* RuCoAl4 in R-3m, (11-20) surface, 6.1 Å film: MS2 (remark: doubtful: it includes the strain energy of another functional's geometry) γ_surf 1.67 J m-2
* (11-20) rhombohedral TaSiC2 surface in R3m, 4.8 Å film: LDA (remark: doubtful: it includes the strain energy of another functional's geometry) γ_surf 2.35 J m-2
* (11-20) rhombohedral Ga2NP surface in R3m, 3.5 Å film: SevenNet-l3i5 (machine-learned potential) γ_surf 0.27 J m-2
* (110) cubic TiPtSi surface in F-43m, 10.4 Å film: rev-vdW-DF2 (remark: doubtful: it includes the strain energy of another functional's geometry) γ_surf 2.34 J m-2
* WSiGe in Pmmn, (010) surface, 8.1 Å film: MACE-MPA-0 (machine-learned potential) γ_surf 1.71 J m-2
* (11-20) hexagonal NiFe surface in P-6m2, 4.9 Å film: optB88-vdW (remark: doubtful: it includes the strain energy of another functional's geometry) γ_surf 2.72 J m-2
* (001) orthorhombic NiGe surface, 5.7 Å film: PBEsol γ_surf 1.61 J m-2
* (110) zinc-blende InN surface, 3.5 Å film: optB88-vdW (remark: doubtful: it includes the strain energy of another functional's geometry) γ_surf 1.39 J m-2
* EuMg2Bi2 in P-3m1, (0001) surface, 15.3 Å film: PBEsol γ_surf 0.55 J m-2
* SnS2 in I-42d, (110) surface, 10.9 Å film: PBE γ_surf 0.49 J m-2
* (10-10) hexagonal Ni2Ge surface in P63/mmc, 10.3 Å film: LDA (remark: doubtful: it includes the strain energy of another functional's geometry) γ_surf 2.15 J m-2
* MnFeTe2 in P-3m1, (11-20) surface, 8.3 Å film: PET-OMat-S (machine-learned potential) γ_surf 0.47 J m-2